DFT results

Ti2NbBC2O (P-3m1); r2SCAN meta-GGA; magnetization M 0.0 μB/atom
RhSi (P21/c); HSE06 hybrid DFT; calculated energy gap 0.0 eV
NaLiSc2Te4 (Cccm); r2SCAN+rVV10; shear elastic modulus 27 GPa; Young's modulus (Y) 66 GPa
tetragonal SrPd4Al intermetallic (#123), (100) facet; r2SCAN meta-GGA; γ_surf 1.1 J/m²
orthorhombic Zr2Ti3Si4 (zirconium titanium silicide) (#62); r2SCAN meta-GGA; compression modulus 152 GPa
monoclinic Ga3RhO6 (gallium rhodium oxide) (#8); r2SCAN meta-GGA; average volume per atom 11 Å³/atom
orthorhombic Ru7PtB16 (ruthenium platinum boride) (#44); r2SCAN meta-GGA; compression modulus 289 GPa
tetragonal Ta2ReP (tantalum rhenium phosphide) (#121), (110) facet; r2SCAN+rVV10; work function φ 4.2 eV
tetragonal Pd2Cu intermetallic (#139), (102) facet; r2SCAN meta-GGA; work function φ 5.0 eV
Ca2Pb2Mg2WTeO12 (P1); r2SCAN+rVV10; compression modulus 144 GPa
orthorhombic Cs2MgGeTe4 (#70); r2SCAN+rVV10; ρ 4.32 g/cm³; crystal binding energy relative to isolated atoms 3.03 eV atom⁻¹
orthorhombic BaPb2Hf2S7 (barium lead hafnium sulfide) (#36); r2SCAN meta-GGA; magnetization M 0.0 μB/atom
hexagonal Lu2ZnGa2O7 (lutetium zinc gallium oxide) (#186); TASK; excess of the minimum direct energy gap over Eg (DFT, TASK functional) 0.00 eV
PrYSiO4Te (Pbcm); r2SCAN meta-GGA; shear elastic modulus 55 GPa; Young's modulus (Y) 142 GPa
monoclinic Ba2Ca13Pt6In3 intermetallic (#12); r2SCAN meta-GGA; heat of formation -0.8 eV atom⁻¹
orthorhombic SrLa2UO7 (strontium lanthanum uranium oxide) (#63); PBE0; calculated energy gap 3.9 eV
triclinic ordered Hg0.375Cd0.625P2 (#1); HSE06 hybrid DFT; calculated Eg (direct) 1.07 eV; calculated E_gap with SO coupling 1.08 eV
orthorhombic CuGeO3 (Pmma); r2SCAN+U; compression modulus 52 GPa; vs experiment: bulk modulus = 40 GPa
orthorhombic SiI2(001) (#62); r2SCAN+rVV10; γ_surf 0.1 J/m²
orthorhombic Na5NdO4 (sodium neodymium oxide) (#71); G0W0@r2SCAN, before the exciton (remark: 4f levels left out); calculated fundamental gap from G0W0 without electron–hole interaction 4.27 eV
orthorhombic NaSbO2 (#37); r2SCAN meta-GGA; magnetization M 0.0 μB/atom
orthorhombic Y2MgTe4 (yttrium magnesium telluride) (#62); r2SCAN+rVV10; calculated energy gap 1.6 eV
monoclinic Ag5Pb3Zn8In(AsO4)12 (#5); HSE06 hybrid DFT; calculated E_gap with SO coupling 1.25 eV
orthorhombic Sr3AlSb2P (#64); r2SCAN+rVV10; shear elastic modulus 22 GPa; Young's modulus (Y) 55 GPa